Simulation summary

Calculations on KAlF4 [P4/mbm] with r2SCAN+U ΔSCF, scaled to measurement yield an estimated lowest Eu²⁺ 4f→5d absorption energy of 3.32 eV.
Calculations on PbCl2 [No. 164] with HSE06+D3 yield a magnetic moment of 0.00 μB per atom.